Calculated properties

Q: What does HSE06 give for the (10-11) surface plane of Au2Ag3 (R-3m) (9.9 Å slab) (remark: doubtful: it includes the strain energy of another functional's geometry)?
A: The surface energy γ is 0.9 J/m².

Q: What does HSE06 give for the (100) surface plane of HfNi2Si2 (P4/nmm) (3.7 Å slab) (remark: doubtful: it includes the strain energy of another functional's geometry)?
A: The surface energy γ is 2.0 J/m².

Q: What does revTPSS give for the (001) surface plane of rock-salt SrS (17.9 Å slab) (remark: doubtful: it includes the strain energy of another functional's geometry)?
A: The surface energy γ is 0.4 J/m².

Task: estimate the r2SCAN+SOC result for the (010) surface plane of InGa3N2Sb2 (Cm) (9.5 Å slab) (remark: doubtful: it includes the strain energy of another functional's geometry).
Answer: surface energy γ 0.3 J/m²

Task: estimate the HSE06 result for the (100) surface plane of Pd5Cu2Sb (I4/mmm) (8.1 Å slab) (remark: doubtful: it includes the strain energy of another functional's geometry).
Answer: surface energy γ 1.3 J/m²

Q: What does LDA give for the (100) surface plane of YNbSi (P4/nmm) (11.9 Å slab) (remark: doubtful: it includes the strain energy of another functional's geometry)?
A: The surface energy γ is 2.0 J/m².

Q: What does SevenNet-0 (machine-learned potential) give for the (11-20) surface plane of CdAl4Sb4S (R3m) (6.5 Å slab)?
A: The surface energy γ is 0.4 J/m².

Q: What does LDA give for the (11-20) surface of InGaTe (P3m1) (6.2 Å film) (remark: doubtful: it includes the strain energy of another functional's geometry)?
A: The surface energy γ is 0.4 J/m².

Task: estimate the PBEsol result for the (100) surface plane of Ru4Ir4Ni (I4/mmm) (8.0 Å slab).
Answer: surface energy γ 3.5 J/m²

Task: estimate the HSE06 result for the (110) surface plane of NbRu2Fe (P4/mmm) (11.0 Å slab) (remark: doubtful: it includes the strain energy of another functional's geometry).
Answer: surface energy γ 2.6 J/m²

Q: What does BEEF-vdW give for the (100) surface plane of CaLaZn (I4mm) (9.0 Å slab) (remark: doubtful: it includes the strain energy of another functional's geometry)?
A: The surface energy γ is 0.9 J/m².

Q: What does SevenNet-l3i5 (machine-learned potential) give for the (001) surface plane of Sc3Zr2Co2 (C2/m) (14.9 Å slab)?
A: The surface energy γ is 0.9 J/m².

Q: What does PET-OMat-S (machine-learned potential) give for the (110) surface plane of Mg2NiAg (Fm-3m) (8.9 Å slab)?
A: The surface energy γ is 1.0 J/m².

Q: What does LDA give for the (010) surface plane of TiCoAs (Pnma) (3.7 Å slab) (remark: doubtful: it includes the strain energy of another functional's geometry)?
A: The surface energy γ is 2.2 J/m².

Task: estimate the PBEsol result for the (100) surface plane of TaNb3Mo (P-1) (10.3 Å slab).
Answer: surface energy γ 2.8 J/m²

Q: What does SOGGA give for the (010) surface plane of CdZn3S2Se2 (Cm) (5.9 Å slab) (remark: doubtful: it includes the strain energy of another functional's geometry)?
A: The surface energy γ is 0.5 J/m².

Q: What does HSE06 give for the (001) surface plane of SrLaCo (Cmcm) (5.9 Å slab) (remark: doubtful: it includes the strain energy of another functional's geometry)?
A: The surface energy γ is 0.4 J/m².

Q: What does MACE-MPA-0 (machine-learned potential) give for the (110) surface plane of BaSn2O3 (C2/c) (5.0 Å slab)?
A: The surface energy γ is 0.2 J/m².

Task: estimate the HSEsol result for the (11-20) surface of Sc2ZrN2 (R-3m) (9.6 Å film) (remark: doubtful: it includes the strain energy of another functional's geometry).
Answer: surface energy γ 2.3 J/m²

Task: estimate the PET-OMAD-S (machine-learned potential) result for the (11-20) surface plane of SrGaSi (P-6m2) (16.6 Å slab).
Answer: surface energy γ 0.8 J/m²

Task: estimate the PET-OMAD-S (machine-learned potential) result for the (001) surface plane of TaPt (Pmma) (14.9 Å slab).
Answer: surface energy γ 2.5 J/m²

Task: estimate the BEEF-vdW result for the (11-20) surface plane of Hf4GaGeC2 (P-6m2) (8.2 Å slab) (remark: doubtful: it includes the strain energy of another functional's geometry).
Answer: surface energy γ 2.3 J/m²

Task: estimate the PBEsol result for the (100) surface plane of YAgSSe (P21) (12.5 Å slab).
Answer: surface energy γ 0.5 J/m²

Q: What does r²SCAN give for the (110) surface plane of TiNbVIr (F-43m) (13.1 Å slab)?
A: The surface energy γ is 2.5 J/m².

Q: What does HSE06 give for the (100) surface plane of MgAc2O4 (I4/mmm) (3.9 Å slab)?
A: The surface energy γ is 0.8 J/m².

Q: What does r²SCAN give for the (110) surface of Fe5O8 (C2/m) (9.5 Å film)?
A: The surface energy γ is 0.9 J/m².

Q: What does PET-OMAD-S (machine-learned potential) give for the (100) surface of TaNb4Ge3 (I4/mcm) (10.1 Å film)?
A: The surface energy γ is 2.4 J/m².

Task: estimate the PBEsol result for the (0001) surface plane of hexagonal LaH3O3 (P63/m) (5.7 Å slab).
Answer: surface energy γ 0.6 J/m²

Q: What does r²SCAN give for the (11-20) surface of YScCS (P63mc) (8.9 Å film)?
A: The surface energy γ is 1.6 J/m².

Task: estimate the r²SCAN result for the (101) surface plane of Ca2MgCu4 (I4/mcm) (9.0 Å slab).
Answer: surface energy γ 0.9 J/m²

Task: estimate the SevenNet-l3i5+D3(BJ) (machine-learned potential) result for the (111) surface plane of Rb2ReI6 (Fm-3m) (13.0 Å slab) (remark: not the ground state).
Answer: surface energy γ 0.1 J/m²

Q: What does LDA give for the (11-20) surface plane of Cu3Al4 (R3m) (4.1 Å slab) (remark: doubtful: it includes the strain energy of another functional's geometry)?
A: The surface energy γ is 1.4 J/m².